crystal  case  theory  remark  result
a-InGaZnO (In:Ga:Zn = 1:1:2)  O atom (bonded to 2 In and 2 Zn; 3.69 Å from the defect) at an O vacancy holding two H (charge +2; as one H on metal and a hydroxyl; the missing O was bonded to 1 In, 1 Ga and 2 Zn; nearest metals Zn at 2.0 Å, Zn at 2.0 Å, In at 2.2 Å, Ga at 2.4 Å and Zn at 3.4 Å)  HSE06 on r2SCAN geometries  such values missed their lab check; a learned potential made the glass  quadrupole coupling C_Q of ¹⁷O -4.30 MHz
one Ga atom on free-standing monolayer 1H-MoTe2 with O in place of one Te of the upper face  -  RPBE on r2SCAN+rVV10 geometries  not checked against measurements  barrier to pass through the sheet from where it lands (from above) 2.51 eV; barrier to pass through the sheet from where it lands (from below) 2.15 eV